| Compound | System | Theory | Remark | Result |
|---|---|---|---|---|
| rearranged form of amorphous Al2O3 with F | one impact of a neutral 25 eV Ar atom, incident along the normal, aimed at a point 0.1 Å from the highest Al atom, on a line that passes 0.84 Å from F 1.3 Å above the top and 0.10 Å from Al at the top, slab at 0 K, depths below the host's highest atom, negative above it | r2SCAN molecular dynamics | one trajectory, not a mean; a learned potential made the glass | projectile depth in the 63.4 fs snapshot -1.21 Å; projectile depth in the 91.9 fs snapshot -1.49 Å; projectile depth in the 120.9 fs snapshot -1.96 Å; projectile depth in the 146 fs snapshot -2.41 Å; projectile depth in the 173.7 fs snapshot -2.91 Å |
| hydroxylated monoclinic HfO2(-111), with 2.3 terminal OH, 2.3 bridging OH and 2.3 H2O per nm² | one impact of a neutral 25 eV Ar atom, target at 0 K, bombarded at normal incidence, line of incidence 1.16 Å from H (0.2 Å above the surface) and 1.18 Å from O (0.3 Å deep), depth zero at the highest host atom, negative on the vacuum side | r2SCAN molecular dynamics | one trajectory, not a mean | projectile depth in the 129.5 fs snapshot -1.56 Å |
| bare Si0.5Ge0.5(100), with buckled dimers (p(2×2)) | one impact of a neutral 50 eV Ar atom, incident along the normal, on a line that passes 0.68 Å from Ge 4.4 Å below the top and 1.25 Å from Si 5.8 Å below the top, slab at 0 K, depths below the host's highest atom, negative above it | r2SCAN molecular dynamics | the slab is thin for this impact; one trajectory, not a mean | projectile depth in the 0.8 fs snapshot -2.12 Å; projectile depth in the 5 fs snapshot -1.47 Å; projectile depth in the 9.2 fs snapshot -0.82 Å; projectile depth in the 13.4 fs snapshot -0.17 Å; projectile depth in the 17.7 fs snapshot 0.48 Å; projectile depth in the 22 fs snapshot 1.13 Å |
| single layer of WS₂ | one impact of a neutral 25 eV H atom, θ = 0°, impact parameters 0.49 Å to the topmost S and 1.42 Å to W 1.6 Å below the top, T = 0 K, depth z positive into the slab from the highest host atom, z < 0 above it | r2SCAN molecular dynamics | the pseudopotentials make the closest collision's repulsion too low; one trajectory, not a mean | projectile depth in the 6.1 fs snapshot -0.13 Å; projectile depth in the 7.4 fs snapshot -0.01 Å; projectile depth in the 12.5 fs snapshot 0.20 Å; projectile depth in the 19.3 fs snapshot 0.26 Å; projectile depth in the 26.6 fs snapshot -1.47 Å; projectile depth in the 32.6 fs snapshot -3.00 Å |